We ran DFT (r2SCAN) on NaAcS2 (P63/mmc) and found that its calculated density is 4.60 g/cc and its cohesive energy (E_coh) is 4.69 eV atom⁻¹.

We ran DFT (r2SCAN) on Zr3P2Te (No. 166) and found that its calculated density is 6.25 g/cc, its E_compound − E_competing phases is 30 meV per atom, its cohesive energy (E_coh) is 5.76 eV atom⁻¹ and its total density of states (TDOS) at EF is 0.40 per eV per atom.

We ran DFT (r2SCAN) on ZnMoO4 (I41md) and found that its calculated density is 5.62 g/cc and its cohesive energy (E_coh) is 4.96 eV atom⁻¹. Experiment gives ZnMoO4 (P-1) a density of 4.34 g/cm³.

When AgIO3 (No. 62) is calculated with DFT (r2SCAN), the calculated density is 6.10 g/cc, the E_compound − E_competing phases is 21 meV per atom and the cohesive energy (E_coh) is 2.83 eV atom⁻¹. As measured, AgIO3 (orthorhombic, Pca21) has a density of 5.89 g/cm³.

We ran r2SCAN+rVV10 on wurtzite LiF (P63mc) and found that its calculated density is 2.21 g/cc, its E_compound − E_competing phases is 44 meV per atom and its cohesive energy (E_coh) is 4.41 eV atom⁻¹. As measured, LiF (Fm-3m) has a density of 2.63 g/cm³ (theoretical density) and a cohesive energy of 202.11 kcal/mol (single crystal, 0 K).

We ran DFT (r2SCAN) on Li2MgGeS4 (No. 82) and found that its calculated density is 2.37 g/cc, its E_compound − E_competing phases is 2 meV per atom and its cohesive energy (E_coh) is 3.77 eV atom⁻¹.

We ran r2SCAN+U on ZnFe6O7 (No. 5) and found that its calculated density is 5.96 g/cc and its E_compound − E_competing phases is 31 meV per atom.

We ran DFT (PBEsol) on CaFe2P2 (No. 139) and found that its calculated density is 5.13 g/cc and its total density of states (TDOS) at EF is 0.38 per eV per atom.

When ZrAl3-type Pd3Tl (I4/mmm) is calculated with DFT (r2SCAN), the calculated density is 13.15 g/cc, the E_compound − E_competing phases is -30 meV per atom, the cohesive energy (E_coh) is 3.84 eV atom⁻¹ and the total density of states (TDOS) at EF is 0.20 per eV per atom.

When ordered HgTe0.75Se0.25 (No. 215) is calculated with r2SCAN+rVV10, the calculated density is 7.88 g/cc, the E_compound − E_competing phases is 15 meV per atom, the cohesive energy (E_coh) is 1.82 eV atom⁻¹ and the total density of states (TDOS) at EF is 0.01 per eV per atom.

When Th2CN (R-3m) is calculated with DFT (r2SCAN), the calculated density is 11.05 g/cc, the E_compound − E_competing phases is -3 meV per atom, the cohesive energy (E_coh) is 7.17 eV atom⁻¹ and the total density of states (TDOS) at EF is 0.31 per eV per atom.

We ran DFT (r2SCAN) on PbBiO2Cl (No. 123) and found that its calculated density is 8.21 g/cc, its E_compound − E_competing phases is 16 meV per atom and its cohesive energy (E_coh) is 3.83 eV atom⁻¹. When PbBiO2Cl (perite, Cmcm) is measured, the density is 8.16 g/cm³.

When V2O5 (No. 26) is calculated with DFT (r2SCAN), the calculated density is 3.18 g/cc, the E_compound − E_competing phases is 11 meV per atom and the cohesive energy (E_coh) is 5.83 eV atom⁻¹. Experiment gives V2O5 (orthorhombic, Pmmn) a cohesive energy of 3802 kJ/mol (atomization energy at 0 K). Experiment gives V2O5 (shcherbinaite, Pmmn) a density of 3.36 g/cm³ (synthetic).

We ran DFT (r2SCAN) on Zr2GaN (No. 194) and found that its calculated density is 6.86 g/cc, its E_compound − E_competing phases is 61 meV per atom, its cohesive energy (E_coh) is 6.02 eV atom⁻¹ and its total density of states (TDOS) at EF is 0.31 per eV per atom.

We ran DFT (r2SCAN) on Zr3O4F4 (No. 174) and found that its calculated density is 4.48 g/cc, its E_compound − E_competing phases is 103 meV per atom and its cohesive energy (E_coh) is 6.68 eV atom⁻¹.

We ran DFT (r2SCAN) on BaGa4As4O13 (No. 82) and found that its calculated density is 3.49 g/cc, its E_compound − E_competing phases is 134 meV per atom and its cohesive energy (E_coh) is 4.54 eV atom⁻¹.